hafnium zirconium oxide HfZrO4 [#7], Ag on the Hf site (AgHf), polar orthorhombic phase, Hf and Zr in alternate (001) planes, charge 0, spin 1/2, about C1 symmetry, nucleus: Zr with 7 O at 2.09 to 2.26 Å, 2.09 Å from the atom with the most spin by DFT-HSE06 (remark: hardly checked against measurements for such a metal; the isotropic part lacks core polarization) -> axial ⁹¹Zr hyperfine coupling b (A∥ = a + 2b) -0.81 MHz
baddeleyite (ZrO2), Al–N defect pair (AlZr–NO), charge +1, spin 1/2, on the O site with 3 Zr at a mean 2.09 Å, about C1 symmetry, nucleus: Zr with 7 O at 2.01 to 2.37 Å, 2.97 Å from the atom with the most spin by DD-PBE0 on HSE06 geometries (remark: this charge is never the stable one; the isotropic part lacks core polarization) -> axial ⁹¹Zr hyperfine coupling b (A∥ = a + 2b) -1.78 MHz